Li5Sn2 (R-3m), (0001) face, 6.6 Å film; PBE+SOC; average DOS within approximately ±0.2 eV of the Fermi level 0.409 states/eV per atom
tetragonal Al3Zr, (1 0 0) face, 10.0 Å film; DFT (LDA); average DOS within approximately ±0.2 eV of the Fermi level 0.423 states/eV per atom
CSi (P6_3/mmc), (10-10) face, 7.5 Å film; DFT-PBEsol; average DOS within approximately ±0.2 eV of the Fermi level 0.428 states/eV per atom
CoFe (Imma), (010) surface, 4.0 Å film; DFT-PBE; average DOS within approximately ±0.2 eV of the Fermi level 0.842 states/eV per atom; near-EF spin polarization -65.78 %; largest atomic spin magnetic moment 2.716 μ_B
AgAl3 (C2/m), (0 1 0) face, 4.4 Å film; PW91; average DOS within approximately ±0.2 eV of the Fermi level 0.354 states/eV per atom
Si4TaTi (Amm2), (0 1 0) face, 3.5 Å film; DFT (LDA); average DOS within approximately ±0.2 eV of the Fermi level 0.872 states/eV per atom
Cu, thin (111)-oriented layer, about 10 Å thick, with Sb for the outermost Cu; DFT-PBE; average DOS within approximately ±0.2 eV of the Fermi level 0.350 states/eV per atom
B2CLuNi2 (I4/mmm), (1 0 0) face, 5.1 Å film; AM05; average DOS within approximately ±0.2 eV of the Fermi level 0.511 states/eV per atom
Al4CuRh (I422), (1 0 0) face, 8.9 Å film; DFT (LDA) (remark: doubtful); average DOS within approximately ±0.2 eV of the Fermi level 0.400 states/eV per atom
rhombohedral Sb (R-3m), (11-20) surface, 8.7 Å film; DFT-PBE (remark: doubtful); average DOS within approximately ±0.2 eV of the Fermi level 0.191 states/eV per atom
CoI2 (P-3m1); DFT (LDA); average DOS within approximately ±0.2 eV of the Fermi level 0.890 states/eV per atom; mean magnitude of the group velocity on the Fermi surface 2.286 10⁵ m/s; near-EF spin polarization 86.80 %; largest atomic spin magnetic moment 0.850 μ_B
PY (Fm-3m), (0 0 1) face, 11.2 Å film; DFT-PBE; average DOS within approximately ±0.2 eV of the Fermi level 0.083 states/eV per atom
C6Nb3Ta2W (C2/m), (1 0 0) face, 4.7 Å film; DFT (r2SCAN); average DOS within approximately ±0.2 eV of the Fermi level 0.560 states/eV per atom
CoNiSi4 (P4/mmm), (1 0 1) face, 12.3 Å film; DFT (LDA); average DOS within approximately ±0.2 eV of the Fermi level 0.263 states/eV per atom
BaMn2P2, (101) film, about 7 Å thick, with Sb for the outermost P; DFT-PBEsol; average DOS within approximately ±0.2 eV of the Fermi level 0.797 states/eV per atom; near-EF spin polarization -31.83 %; largest atomic spin magnetic moment 2.785 μ_B
α-B2Mo, (11-20) face, 10.6 Å film; DFT (LDA); average DOS within approximately ±0.2 eV of the Fermi level 0.513 states/eV per atom
CuLiNbZr (Pmm2), (0 1 0) face, 15.2 Å film; DFT (LDA); average DOS within approximately ±0.2 eV of the Fermi level 0.908 states/eV per atom
N3Sc2Y (P-3m1), (10-10) face, 8.5 Å film; DFT-PBEsol; average DOS within approximately ±0.2 eV of the Fermi level 0.356 states/eV per atom
HfSTe (P3m1); LDA (VWN); average DOS within approximately ±0.2 eV of the Fermi level 0.248 states/eV per atom; mean magnitude of the group velocity on the Fermi surface 4.001 10⁵ m/s
AgAl (P2/m), (100) surface, 13.5 Å film; PBE+D3; average DOS within approximately ±0.2 eV of the Fermi level 0.334 states/eV per atom
MnCo (P-6m2), (11-20) surface, 8.5 Å film; WC (remark: doubtful); average DOS within approximately ±0.2 eV of the Fermi level 1.908 states/eV per atom
HfN3Ti2 (I4/mmm); r²SCAN+rVV10; average DOS within approximately ±0.2 eV of the Fermi level 0.361 states/eV per atom
HfTa2C3 (Immm); DFT-PBE; average DOS within approximately ±0.2 eV of the Fermi level 0.281 states/eV per atom
MnP-type NiSi (Pnma), (0 0 1) face, 5.6 Å film; DFT-PBE; average DOS within approximately ±0.2 eV of the Fermi level 0.642 states/eV per atom